- C$_{12}$H$_{14}$BiBr$_5$N$_2$ (P2$_1$): r2SCAN shifted to the HSE06 gap+SOC direct absorption at 589 nm 8.1 per μm
- MnGa$_2$SeS$_3$ (P1): r2SCAN meta-GGA rms displacement at 298 K (Mn, a) 0.110 Å, rms displacement at 298 K (Mn, b) 0.106 Å, rms displacement at 298 K (Mn, c) 0.116 Å, rms displacement at 298 K (Ga, a) 0.103 Å, rms displacement at 298 K (Ga, b) 0.103 Å, rms displacement at 298 K (Ga, c) 0.098 Å
- Rb$_3$AuF$_8$ (P6$_3$mc): r2SCAN meta-GGA quadrupole coupling size (Au) 9.99 MHz, highest NQR line (Au) 5.00 MHz
- La3PtSi2 (Pnma): r2SCAN meta-GGA field gradient Vzz (Pt) 49.0 ×10²¹ V/m², field gradient's asymmetry (Pt) 0.30
- HfAuZn11 (C2/m), 197Au Mössbauer spectrum: r2SCAN meta-GGA quadrupole splitting (Au) 0.92 mm/s, field gradient Vzz (Au) 7.91 ×10²¹ V/m², field gradient's asymmetry (Au) 0.77
- Ni2Pd5Au2 (P-1): r2SCAN meta-GGA quadrupole coupling size (Au) 55.6 MHz, highest NQR line (Au) 30.4 MHz
- LaMg$_2$Au$_2$Zn$_2$ (R-3m), 197Au Mössbauer spectrum: r2SCAN meta-GGA quadrupole splitting (Au) 2.29 mm/s, field gradient Vzz (Au) 21.6 ×10²¹ V/m², field gradient's asymmetry (Au) 0.00
- NbNiIrAl (I-4m2): r2SCAN meta-GGA field gradient Vzz (Ir) -7.15 ×10²¹ V/m², field gradient's asymmetry (Ir) 0.00, quadrupole coupling size (Ir) 141 MHz, highest NQR line (Ir) 70.6 MHz
- black P (Cmce), O on P's site: HSE06 hybrid DFT transition level below conduction band (0/-1) 0.46 eV
- CoMn$_2$S$_4$ (C2/m): r2SCAN meta-GGA log moment slope with log volume 0.92, hydrostatic bulk modulus 54.4 GPa
- Cu2Sb-type manganese aluminum germanide (P4/nmm), neutral Ge vacancy, Ge-rich: r2SCAN meta-GGA unrelaxed formation energy 2.30 eV
- BiInS$_2$ (R-3m), conduction electrons: r2SCAN+SOC (remark: The undoped crystal's own electrons and holes change the coefficient by 10 μV/K or more up to 10²¹ per cm³ at 300 K, up to 10²¹ at 600 K and up to 10²¹ at 900 K, and the second set's often at heavier doping and lower temperature too. Those values hang on the overlap, and on giving electrons and holes the same relaxation time. r2SCAN can close a real gap. HSE06 gives these bands no gap) Seebeck coefficient at 300 K (doping 1e+18 per cm³) -1 μV/K, Seebeck coefficient at 300 K (doping 1e+19 per cm³) -1 μV/K
- Mg2ZnTe3 (Cc): r2SCAN+rVV10 rms displacement along one axis at 298 K (Mg) 0.136 Å, rms displacement along one axis at 298 K (Zn) 0.134 Å, rms displacement along one axis at 298 K (Te) 0.121 Å
- Ag2CdO4 (I41/a), holes: HSE06+SOC (remark: The holes are so heavy that they may hop rather than move in bands, which the calculation assumes) highest power factor over relaxation time (300 K) 19 ×10¹⁰ W/(m K² s), highest power factor over relaxation time (600 K) 22 ×10¹⁰ W/(m K² s), highest power factor over relaxation time (900 K) 24 ×10¹⁰ W/(m K² s)
- CsCeHg$_2$Br$_8$ (P-1): r2SCAN+rVV10 quadrupole coupling size (Hg) 321 MHz, highest NQR line (Hg) 164 MHz
- BaLaAgTeS$_2$ (Cmcm): r2SCAN+rVV10 and r2SCAN electron polaron mass 1.8 m_e
- Hg$_2$TcF$_5$ (C2/m): r2SCAN meta-GGA mean field temperature 147 K, Curie Weiss temperature 146 K
- KTl$_2$IrBr$_8$ (P2/m): r2SCAN+rVV10 field gradient Vzz (Ir) 8.37 ×10²¹ V/m², field gradient's asymmetry (Ir) 0.10, quadrupole coupling size (Ir) 165 MHz, highest NQR line (Ir) 82.8 MHz
- ZrNi$_4$P$_2$ (P4$_2$/mnm): r2SCAN meta-GGA width of hyperbolic range 0.00 eV
- Cu2HgSnTeS3 (Cm): r2SCAN meta-GGA quadrupole coupling size (Hg) 31.5 MHz, highest NQR line (Hg) 16.3 MHz
- Ba$_2$NiIrGa$_6$ (R-3m): r2SCAN meta-GGA field gradient Vzz (Ir) 2.08 ×10²¹ V/m², field gradient's asymmetry (Ir) 0.00, quadrupole coupling size (Ir) 41.1 MHz, highest NQR line (Ir) 20.5 MHz
- CuGaSnS4 (I-4): r2SCAN meta-GGA hole polaron mass 1.3 m_e
- Ba$_2$Ca$_2$As$_2$O (I4/mmm), holes: HSE06+SOC highest power factor over relaxation time (with a coefficient of at least 100 microvolt per K, 600 K) 9.6 ×10¹⁰ W/(m K² s), highest power factor over relaxation time (with a coefficient of at least 100 microvolt per K, 900 K) 22 ×10¹⁰ W/(m K² s)
- Bi14Mo5O36 (C2), O vacancy, site 4c at 0.12 0.78 0.02: DD-RSH-CAM (remark: further charges may be stable) transition level above valence band (+1/0) 3.38 eV, transition level below conduction band (+1/0) 0.93 eV